{"formula": "amorphous InGaZnO4", "case": "O atom (bonded to 2 In, 1 Ga and 1 Zn; to 2 In and 1 Ga without the defect; 3.50 Å from the defect) at interstitial H (charge -1; as a hydroxyl; nearest metals Ga at 2.5 Å, In at 2.7 Å, In at 2.9 Å, In at 2.9 Å and Zn at 3.0 Å)", "xc": "DFT (r2SCAN)", "remark": "such values missed their lab check; a learned potential made the glass; it may ionize in a larger cell; metals trap two of the electrons, and in HSE06 such forms are almost never as stable as charge +1; includes a lasting rearrangement of the glass; the sign means little, as η is near 1", "¹⁷O quadrupolar coupling constant C_Q [MHz]": 3.61, "asymmetry parameter of the nuclear quadrupole interaction": 0.92}
{"formula": "amorphous oxide with a metal composition of In:Ga:Zn = 3:1:2", "case": "O atom (of a hydroxyl; neighbours Zn at 2.14 Å (which has 5 O), In at 2.15 Å (6 O), In at 2.57 Å (6 O); H at 0.979 Å; 0.98 Å from the defect) at interstitial H (charge +1; as a hydroxyl; nearest metals Zn at 2.4 Å, In at 2.5 Å, In at 2.7 Å, Ga at 3.0 Å and In at 3.0 Å)", "xc": "DFT (r2SCAN)", "remark": "such values missed their lab check; a learned potential made the glass", "¹⁷O quadrupolar coupling constant C_Q [MHz]": -5.13, "asymmetry parameter of the nuclear quadrupole interaction": 0.31}
{"formula": "amorphous In-Ga-Zn oxide (In:Ga:Zn = 1:3:6)", "case": "O atom (bonded to 3 Ga and 1 Zn; 3.14 Å from the defect) at an O vacancy holding one H (charge +1; as H on metal; the missing O was bonded to 1 Ga and 3 Zn; nearest metals Zn at 1.8 Å, Zn at 1.9 Å, Zn at 2.3 Å, Ga at 2.8 Å and Zn at 3.3 Å)", "xc": "LAK on r2SCAN geometries", "remark": "such values missed their lab check; a learned potential made the glass", "¹⁷O quadrupolar coupling constant C_Q [MHz]": 1.56}